When B1 ScS (uniaxial [001] strain of -1.5%) is calculated with HSE06, the density of states within about 0.2 eV of the Fermi energy is 0.409 states/eV per atom, the Fermi-surface average of vF is 9.301 10⁵ m/s, the strain energy per atom is 3.155 meV/atom and the tension-positive uniaxial stress is -4.009 GPa. When rhombohedral MoB₃ (space group No. 166) is calculated with PBEsol, the density of states within about 0.2 eV of the Fermi energy is 0.116 states/eV per atom. We ran PBEsol on tetragonal RhYGe₃ (space group No. 107) and found that its density of states within about 0.2 eV of the Fermi energy is 0.294 states/eV per atom, its G_VRH is 39.41 GPa, its Young's modulus E in the Hill approximation is 105.8 GPa, its second-order elastic constant C11 is 170.0 GPa, its second-order elastic constant C12 is 75.79 GPa and its second-order elastic constant C13 is 86.09 GPa. We ran LDA (VWN) on cubic ZnAg₃ (space group No. 221) and found that its density of states within about 0.2 eV of the Fermi energy is 0.274 states/eV per atom and its Fermi-surface average of vF is 11.63 10⁵ m/s. We ran PBEsol on Pd7Cu (space group Fm-3m) (remark: doubtful) and found that its density of states within about 0.2 eV of the Fermi energy is 1.498 states/eV per atom. When cubic GaCoRuGe (space group No. 216) is calculated with HSE06, the density of states within about 0.2 eV of the Fermi energy is 0.143 states/eV per atom. When trigonal ZrHfY (space group No. 156) is calculated with LDA, the density of states within about 0.2 eV of the Fermi energy is 1.455 states/eV per atom and the Fermi-surface average of vF is 3.091 10⁵ m/s. We ran r²SCAN on TiFe2Sn (space group Fm-3m) (on the lattice of TiRu2Sn) (remark: doubtful) and found that its density of states within about 0.2 eV of the Fermi energy is 1.132 states/eV per atom, its Fermi-surface average of vF is 1.852 10⁵ m/s, its spin polarization near EF is -67.34 % and its max. atomic spin moment ms is 2.636 Bohr magnetons.